A neutral S vacancy (site 3 of 6) in Sn2WMo2S10 (P1) (30-atom cell, from the pure elements) was studied in rVV10, where its ΔEf equals 0.89 eV.